Compound	Case	Method	Remark	Result
Si dangling bond (backed by two N and one O) near the interface of SiO2 on Si3N4	0.7 Å into the amorphous Si3N4 from interface 2	HISS	one site in one model; its depth differs with its charge; the same calculation in HSE06 missed its lab check	+1/0 trap level above the valence band edge of amorphous Si3N4 2.40 eV
reaction Ru(acac)2(CO)* → Ru(acac)2* + CO* on Ru(10-11)	acac: acetylacetonate	optB88-vdW//rev-vdW-DF2	the same calculation in rev-vdW-DF2 missed its lab check; an earlier saddle may be higher; no saddle was found on the path	proposed-path barrier height above the adsorbed initial state 0.10 eV
a-InGaZnO4 at a low density of 5.24 g/cm³	O atom (bonded to 3 In and 1 Zn at 2.04 to 2.24 Å), defect-free, quenched sample 6	LAK on r²SCAN geometries	such values missed their lab check; a learned potential made the glass	nuclear quadrupole coupling constant C_Q of ¹⁷O 1.99 MHz
Si	hydrogen interstitial defect adjacent to a substitutional gold dopant, charge -1, spin 1/2, about C1 symmetry, nucleus: Si with 3 Si at 2.32 to 2.34 Å, 1 H at 2.40 Å and 1 Au at 2.41 Å, 4.08 Å from the atom with the most spin	r²SCAN on HSE06 geometries	-	N↑ − N↓ in the atom's Voronoi cell -0.002 electrons